* (1 2 1) beta-MoNi4 surface, outermost layer MoNi4, subsurface MoNi4: DFT-r2SCAN azimuthally averaged tensile surface stress 2.9 N/m
* (1 0 0) Sr5Cd2Sb5F surface (#63), outermost layer Sr5Cd2Sb5F, subsurface Sr5Cd2Sb5F: r2SCAN+rVV10 azimuthally averaged tensile surface stress 0.4 N/m
* NbPt (Pmma), (100) surface, ending in NbPt over NbPt: DFT-r2SCAN azimuthally averaged tensile surface stress 2.9 N/m
* MnFeB2 (P21/m), (100) surface, ending in MnB over FeB: DFT-r2SCAN azimuthally averaged tensile surface stress 2.8 N/m
* Ag3TiSe4 (P-43m), (100) surface, ending in half a plane of Ag over 2 Se: r2SCAN+rVV10 azimuthally averaged tensile surface stress 0.4 N/m
* (2 0 -1) Ca2Cu2Al3 surface (#12), outermost layer half a layer of Ca, subsurface Al: DFT-r2SCAN azimuthally averaged tensile surface stress 0.7 N/m
* (1 0 1) Bi2TiO5 surface (#62), outermost layer half a layer of O, subsurface O, Ti, half a layer of O and Bi: DFT-r2SCAN azimuthally averaged tensile surface stress 0.1 N/m
* BiTi8O7 (Cmmm), (130) surface, ending in half a plane of Bi over O: DFT-r2SCAN azimuthally averaged tensile surface stress 0.9 N/m
* (01-18) rhombohedral Sb2Te3 surface (#166), outermost layer Te, subsurface Sb: r2SCAN+rVV10 azimuthally averaged tensile surface stress 0.1 N/m
* Sc4Pt3Zn (R-3m), (10-11) surface, ending in half a plane of Zn over Sc: DFT-r2SCAN azimuthally averaged tensile surface stress 1.1 N/m
* stannite Cu2CdGeSe4 (I-42m), (001) surface, ending in half a plane of Cu over 2 Se: DFT-r2SCAN azimuthally averaged tensile surface stress 0.1 N/m
* (1 1 1) fluorite-type NpH2 surface, outermost layer H, subsurface Np: DFT-r2SCAN azimuthally averaged tensile surface stress 0.2 N/m
* ZrCo3B2 (P6/mmm), (10-11) surface, ending in half a plane of Co over B: DFT-r2SCAN azimuthally averaged tensile surface stress 3.3 N/m
* (1 0 0) zinc-blende CdO surface, outermost layer half a layer of Cd, subsurface O: DFT-r2SCAN azimuthally averaged tensile surface stress -0.6 N/m
* (0 0 1) ordered In0.5Al0.5Cl2 surface (#62), outermost layer Cl, subsurface Cl and 2 Cl: r2SCAN+rVV10 azimuthally averaged tensile surface stress 0.1 N/m
* (0 0 1) CuGa3As2Se2 surface (#115), outermost layer half a layer of Cu, subsurface Se: DFT-r2SCAN azimuthally averaged tensile surface stress -0.1 N/m
* (11-20) Ca4IrO6 surface (#167), outermost layer Ca2O2, subsurface Ca: DFT-r2SCAN azimuthally averaged tensile surface stress -0.1 N/m
* Na2Cu(SO4)2·2H2O (P21/c), (010) surface, ending in H over O: DFT-r2SCAN azimuthally averaged tensile surface stress 0.4 N/m
* (1 0 0) LaMnSiN surface (#129), outermost layer LaMnSiN, subsurface LaMnSiN: DFT-r2SCAN azimuthally averaged tensile surface stress 0.0 N/m
* (1 0 1) ZrGeSb surface (#129), outermost layer Sb, subsurface Ge: DFT-r2SCAN azimuthally averaged tensile surface stress 1.2 N/m
* (10-11) Na2Sn(OH)6 surface (#148), outermost layer OH, subsurface Na: r2SCAN+rVV10 azimuthally averaged tensile surface stress -0.1 N/m
* (0 0 1) EuBi2S4 surface (#62), outermost layer S, subsurface S and Eu: DFT-r2SCAN azimuthally averaged tensile surface stress 0.5 N/m
* (0 0 1) ordered ZnSn0.5Si0.5As2 surface (#121), outermost layer half a layer of Zn, subsurface 2 As: DFT-r2SCAN azimuthally averaged tensile surface stress 0.3 N/m
* (0 1 0) AgBiZrS4 surface (#74), outermost layer half a layer of Bi, subsurface S: DFT-r2SCAN azimuthally averaged tensile surface stress -0.1 N/m